Crystal  Space group  Functional  Remark  Formation energy [eV per atom]
orthorhombic Rh<sub>3</sub>Co<sub>7</sub>  Amm2, orthorhombic  GAM  doubtful: it includes the strain energy of another functional's geometry  0.02
Ga4Al2PSb3As2  P1  HSE  -  -0.35